{"compound": "Mg5Te4Se", "space_group": "P3m1, No. 156", "system": "Li on the Mg site", "method": "the study of a defect (r²SCAN+rVV10, against HSE06's band edges, with one trapped carrier's self-interaction removed)", "dopant formation energy ΔE_f at E_F = E_VBM + E_g/2 [eV]": 0.13}
{"compound": "BaSrSiS4", "space_group": "P21/m", "method": "HSE06", "average volume per atom [Å³/atom]": 26}